First-principles data

With transition-state theory on HSE06-D3(BJ) on r2SCAN+rVV10 geometries, we obtain for a single CH4 molecule on suspended graphene with one H-terminated nanopore (one six-atom ring missing, one H on each of 6 rim atoms) (remark: not checked against measurements; rough, by a factor of ten or more; no tunnelling) a log10 of the permeation rate per pore in s⁻¹ from the gas at 1 bar and 25 °C of -45.4 and a log10 of the permeation rate per pore in s⁻¹ from the gas at 1 bar and 400 °C of -17.5.